| crystal | theory | remark | contact angle [degrees] |
|---|---|---|---|
| Ni$_{2}$Si(210) with a CuAu(101) overlayer | r²SCAN+rVV10 | - | 27 |
| TiO2-terminated SrTiO$_{3}$(001) with a Sb(0001) overlayer | r²SCAN+rVV10 | this method failed a lab check: a work of adhesion's change between two substrates | 78 |